Calculated properties

CdHg2ZnTe4 (Pm, No. 6)
functional: Stillinger-Weber (force field)
Voigt–Reuss–Hill shear modulus: 17.21 GPa
isotropic Young's modulus in the Voigt–Reuss–Hill (VRH) scheme: 45.79 GPa
Γ-point frequency of the computational cell's topmost phonon branch: 253.8 cm^-1
mixing energy relative to Cd3ZnTe4 and Hg3ZnTe4 in the Pm structure: 0.040 meV atom⁻¹
Poisson's ratio ν_H in the Hill approximation: 0.331
isotropic aggregate V_P: 3.119 km/s